First-principles data

## clean Si(001)-2×1, band of the P-H stretch of PH2 bonded to Ge (one mode per cell) at the reacting site after the step PH3(g) → PH2* + H* (at the two atoms of one dimer (bare Ge and bare Ge)), 2.4 nm² cell
DFT-PBEsol results
remark: the product may have lower forms
⟨d⟩ of the stretching bonds: 1.441 Å

## SiO2(101) (α-cristobalite, 4.9 NH2/nm²), band of the antisymmetric N-H stretch of weakly hydrogen-bonded NH2 bonded to Si (one mode per cell) at the reacting site before the step N-H* + SiMe3(NMe2) → N-SiMe3* + HNMe2, 1.6 nm² cell
rev-vdW-DF2 results
remark: one of several forms of this termination
⟨d⟩ of the stretching bonds: 1.019 Å

## NH2/NH-terminated β-Si3N4(0001) (6.0 NH2 nm⁻², 6.0 NH nm⁻²), band of the antisymmetric Mo-F stretch of F bonded to Mo (mixed with the wag of NH2 bonded to Si; motion of the slab's own bonds; 5 modes per cell) at the reacting site before the step N-MoF5* + N2H4 → N-MoF4(NHNH2)* + HF (earlier: MoF6 binds at N-H and loses F as HF; one surface proton had also moved), 1.5 nm² cell
DFT-PBEsol results
⟨d⟩ of the stretching bonds: 1.898 Å

## hydroxylated α-Al2O3(0001) surface with 15.3 bridging OH groups per nm², band of the O-H stretch of hydrogen-bonded OH bonded to two Al (one mode per cell) at the reacting site before the step O-H* + SiMe3Cl → O-SiMe3* + HCl, 1.4 nm² cell
DFT-PBEsol results
⟨d⟩ of the stretching bonds: 0.989 Å